Computed values

ordered Hf<sub>0.5</sub>Ti<sub>0.5</sub>Br<sub>1.5</sub>Cl<sub>1.5</sub> (No. 157), 1 + 1 superlattice / PBEsol+DMFT / largest screened d-shell local moment in the paramagnetic phase 1.530 Bohr magnetons / highest instantaneous on-site magnetic moment of the d electrons 1.871 Bohr magnetons
NbMo2Ru3 (P-6m2) / PBEsol+DMFT / largest screened d-shell local moment in the paramagnetic phase 0.102 Bohr magnetons / highest instantaneous on-site magnetic moment of the d electrons 1.771 Bohr magnetons / quasi-particle mass in units of the bare band mass 1.144
NbVFe (P4/mmm), 1 + 1 superlattice / PBEsol+DMFT / largest screened d-shell local moment in the paramagnetic phase 0.625 Bohr magnetons / highest instantaneous on-site magnetic moment of the d electrons 1.892 Bohr magnetons / quasi-particle mass in units of the bare band mass 1.692
Co<sub>2</sub>FeGa<sub>2</sub>Ir<sub>2</sub>Zn (No. 99), 1 + 1 superlattice / PBEsol+DMFT / largest screened d-shell local moment in the paramagnetic phase 2.675 Bohr magnetons / highest instantaneous on-site magnetic moment of the d electrons 2.864 Bohr magnetons
TaVSi4 (P4/mmm), 1 + 1 superlattice / PBEsol+DMFT / largest screened d-shell local moment in the paramagnetic phase 0.101 Bohr magnetons / highest instantaneous on-site magnetic moment of the d electrons 1.837 Bohr magnetons / quasi-particle mass in units of the bare band mass 1.097